First-principles data

monoclinic Ta<sub>2</sub>YLuO<sub>8</sub> (C2) was studied in DFT-r2SCAN, where its D<sub>calc</sub> equals 8.63 g/cm3, its signed distance to the hull of all other phases (positive above) equals 5 meV atom⁻¹ and its E<sub>coh</sub> per atom equals 7.43 eV per atom.
Within DFT-r2SCAN, rhombohedral VSc<sub>2</sub>MnO<sub>6</sub> (R3) is found to have a D<sub>calc</sub> of 4.40 g/cm3, a signed distance to the hull of all other phases (positive above) of 42 meV atom⁻¹ and an E<sub>coh</sub> per atom of 6.39 eV per atom.
tetragonal CsLiWO<sub>4</sub> (caesium lithium tungstate) (I-4) was studied in DFT-PBE, where its D<sub>calc</sub> equals 4.27 g/cm3, its signed distance to the hull of all other phases (positive above) equals -53 meV atom⁻¹ and its E<sub>coh</sub> per atom equals 5.61 eV per atom.
When KVO3 (Pbcm) is measured, the density is 2.848 g/cm³ (orthorhombic, calculated from measured cell, X-ray density). Within r2SCAN+rVV10, orthorhombic KVO<sub>3</sub> (potassium metavanadate) (Pbcm) is found to have a D<sub>calc</sub> of 3.02 g/cm3, a signed distance to the hull of all other phases (positive above) of -21 meV atom⁻¹ and an E<sub>coh</sub> per atom of 5.45 eV per atom.